{"compound": "CaNiRuGe2(100)", "space_group": "I-4m2", "system": "film 8.0 angstroms in thickness", "method": "HSE", "density of states within about 0.2 eV of the Fermi energy [states/eV per atom]": 0.334}
{"compound": "Hf2Ru(110)", "space_group": "P4/mmm", "system": "film 9.1 angstroms in thickness", "method": "vdW-DF3-opt1", "work function φ [eV]": 4.32}
{"compound": "Ti6Ir7Al16", "space_group": "Fm-3m", "system": "tantalum-on-titanium substitution, 1/6 substitution", "method": "GGA-PBEsol", "energy of substitution [eV]": 0.26}
{"compound": "Cu2MnSiS4", "space_group": "Pmn21", "system": "neutral Mn vacancy, 32-atom cell", "method": "r2SCAN+rVV10", "M_tot per cell [Bohr magnetons]": 13, "maximum spin magnetic moment on a single atom [Bohr magnetons]": 4.285}